First-principles data

r²SCAN on HSE06 geometries run on Ge-I, N_Ge, at the measured lattice, charge 0, spin 1/2, about C3v symmetry, nucleus: Ge with 1 N at 2.12 Å and 3 Ge at 2.49 to 2.50 Å, with the most spin, mean of 3 alike (remark: probably depends on the cell's size; sensitive to the k-mesh) finished: Voronoi spin population of the atom = 0.086 electrons
r²SCAN on HSE06 geometries run on Si-I, Cr_i, charge +1, spin 5/2, about Td symmetry, nucleus: Cr with 10 Si at 2.47 to 2.76 Å, part of the defect and with the most spin finished: Voronoi spin population of the atom = 3.732 electrons